DFT results

Crystal  Symmetry  Functional  Result  expt.
tetragonal lutetium zirconium antimonide Lu2ZrSb2  P4/nmm  r²SCAN+rVV10  E_form -1.00 eV atom⁻¹  -
ThGeTe  P4/nmm  r²SCAN+rVV10  ρ_calc 8.75 g cm⁻³; decomposition energy (negative if stable) 44 meV per atom; cohesive energy 5.38 eV atom⁻¹; D(EF) 0.20 per eV per atom  ThGeTe (tetragonal): density = 8.97 g/cm³ (powder, X-ray density)
tetragonal magnesium indium telluride (MgIn2Te4)  P-42m  r²SCAN+rVV10, averaged at 300 K  direction-averaged hole mass 0.77 m₀  -
CsGeIBr2  Amm2  r²SCAN+rVV10  E_form -1.13 eV atom⁻¹  -
rhombohedral scandium indium bromide ScInBr6  R3  r²SCAN+rVV10  average volume per atom 30.5 Å3/atom  -
hexagonal lead niobium sulfide PbNbS2  P6_3/mmc  r²SCAN, from the optical spectrum  conduction-electron plasma energy 4.39 eV  -
Mg2InTe2I3  P3m1  r²SCAN+rVV10  net magnetization 0.00 μB per atom  -
SrNiPt2Al2  Cmmm  GGA-PBEsol  phonon-limited electrical resistivity at room temperature in the lowest-resistivity direction 4.26 uOhm cm; resistivity anisotropy ρ_max/ρ_min 5.63; electron-phonon resistivity at 77 K in the Ziman approximation 1.62 uOhm cm; phonon-limited TCR at room temperature 0.36 % per K; Drude relaxation time at room temperature 18.9 fs; plasma frequency (PBEsol) 5.25 eV  -